PBEsol gives K3Na3Bi2 in Cm a cell volume per atom of 36.7 Å3/atom.